compound; space group; theory; remark; result
Ti; Im3̄m, No. 229; LDA; doubtful: the cell is unstable against strain in DFT; "C11 119.6 GPa; C12 129.5 GPa; C44 36.86 GPa"
intermetallic Au₃Bi₂; P3̄m1, No. 164; PET-OMAD-S (machine-learned potential); doubtful: it relaxed to a cell whose proportions differ from the given one's by over 8%; "C11 100.9 GPa; C12 94.70 GPa; C13 71.94 GPa; C33 92.65 GPa; C44 15.77 GPa"
zinc blende PbSe; -; PBEsol+D3(BJ); doubtful: the cell is unstable against strain in DFT; "C11 36.35 GPa; C12 37.03 GPa; C44 -10.77 GPa"
indium silver lithium sulfide InAg₃Li₄S₄; P4̄3m, No. 215; MACE-MPA-0 (machine-learned potential); doubtful: the cell is unstable against strain in DFT; "C11 54.38 GPa; C12 27.65 GPa; C44 -36.95 GPa"
ordered Hf₀.₅Zr₀.₂₅Ti₀.₂₅Se₂; P4̄2m, No. 111; MACE-MPA-0 (machine-learned potential); -; "C11 130.5 GPa; C12 58.20 GPa; C13 57.33 GPa; C33 135.6 GPa; C44 -45.86 GPa"
intermetallic Au₂PdAg; F4̄3m, No. 216; PBE; doubtful: the cell is unstable against strain in DFT; "C11 114.8 GPa; C12 138.6 GPa; C44 73.86 GPa"
lanthanum scandium oxide LaScO₃; P3̄m1, No. 164; PBEsol; doubtful: the cell is unstable against strain in DFT; "C11 181.9 GPa; C12 184.7 GPa; C13 100.6 GPa; C33 163.0 GPa; C44 67.51 GPa"
SiC; P3m1, No. 156; GFN1-xTB (tight binding); doubtful: it relaxed to a cell whose proportions differ from the given one's by over 8%; "C11 272.1 GPa; C12 119.8 GPa; C13 22.27 GPa; C33 110.4 GPa; C44 -78.35 GPa"
ZnGaAl; R-3m; PET-OMat-S (machine-learned potential); -; "C11 81.35 GPa; C12 49.51 GPa; C13 40.66 GPa; C33 83.99 GPa; C44 -1.93 GPa"
CuCoNi2; F-43m; PET-OMat-S (machine-learned potential); doubtful: the cell is unstable against strain in DFT; "C11 169.2 GPa; C12 192.0 GPa; C44 137.2 GPa"
zinc tin oxide ZnSnO₂; P4mm, No. 99; MACE-MPA-0+D3(BJ) (machine-learned potential); doubtful: the cell is unstable against strain in DFT; "C11 101.2 GPa; C12 63.92 GPa; C13 6.49 GPa; C33 17.64 GPa; C44 -1.97 GPa"
calcium tin sulfide CaSnS₃; R3m, No. 160; PET-OMat-S (machine-learned potential); -; "C11 60.29 GPa; C12 54.09 GPa; C13 26.85 GPa; C33 51.25 GPa; C44 -9.28 GPa"
intermetallic Ru₇Co; Im3̄m, No. 229; MACE-MPA-0 (machine-learned potential); -; "C11 57.51 GPa; C12 309.9 GPa; C44 153.0 GPa"
intermetallic NiCd₄; I4/mmm, No. 139; PBEsol; doubtful: the cell is unstable against strain in DFT; "C11 66.71 GPa; C12 57.76 GPa; C13 45.35 GPa; C33 111.2 GPa; C44 -18.18 GPa"
Ta₅V₂C₆Si; R3m, No. 160; PET-OMat-S (machine-learned potential); -; "C11 433.4 GPa; C12 176.8 GPa; C13 173.8 GPa; C33 397.1 GPa; C44 -1.67 GPa"
intermetallic MoAl₂; I4/mmm, No. 139; PET-OMat-S (machine-learned potential); doubtful: the cell is unstable against strain in DFT; "C11 117.8 GPa; C12 219.1 GPa; C13 99.96 GPa; C33 224.2 GPa; C44 90.93 GPa"
potassium silver oxide KAgO; R3m, No. 160; MACE-MPA-0 (machine-learned potential); -; "C11 36.42 GPa; C12 30.98 GPa; C13 27.72 GPa; C33 37.81 GPa; C44 9.46 GPa"
intermetallic CuAl; Pm3̄m, No. 221; EAM (force field); doubtful: the cell is unstable against strain in DFT; "C11 53.44 GPa; C12 78.81 GPa; C44 46.54 GPa"
BeLu₂P₂S; P6̄m2, No. 187; PBE; doubtful: the cell is unstable against strain in DFT; "C11 81.82 GPa; C12 41.62 GPa; C13 41.17 GPa; C33 162.8 GPa; C44 -46.23 GPa"
Cs₂Zn₃N₂O; P6/mmm, No. 191; SevenNet-l3i5 (machine-learned potential); -; "C11 50.91 GPa; C12 82.81 GPa; C13 -1.63 GPa; C33 21.67 GPa; C44 1.93 GPa"
ordered Hf₀.₂₅Ti₀.₂₅Zr₀.₅Se₂; I4̄2m, No. 121; MACE-MPA-0 (machine-learned potential); -; "C11 97.61 GPa; C12 85.14 GPa; C13 44.23 GPa; C33 104.7 GPa; C44 -25.70 GPa"
intermetallic Co₃Fe₂Ni₅; P4/mmm, No. 123; SevenNet-0 (machine-learned potential); -; "C11 127.4 GPa; C12 180.5 GPa; C13 148.9 GPa; C33 207.4 GPa; C44 107.9 GPa"
NaAgB2C2; P-3m1; PET-OMat-S (machine-learned potential); -; "C11 479.4 GPa; C12 100.6 GPa; C13 49.66 GPa; C33 185.6 GPa; C44 -77.43 GPa"
intermetallic LiScAuSn; F4̄3m, No. 216; PET-OMat-S (machine-learned potential); -; "C11 69.28 GPa; C12 77.67 GPa; C44 40.32 GPa"